{"compound": "hexagonal Zr3PdPtNiAl3", "space_group": "P-6, #174", "method": "MACE-MPA-0 (machine-learned potential)", "remark": "doubtful: the cell and its end members may not have kept one structure", "mixing energy relative to Zr3Pt2NiAl3 and Zr3Pd2NiAl3 in the P-62m structure [meV/atom]": -1.614}